DFT results

TiNb2N3 in I4/mmm by PET-OMat-S (machine-learned potential) -> second-order elastic constant C44 60.35 GPa, Poisson's ratio (Voigt–Reuss–Hill average) 0.327, polycrystalline P-wave velocity 7.714 km/s, transverse sound velocity v_t of the polycrystalline aggregate 3.910 km/s, Debye temperature (elastic) 593.4 K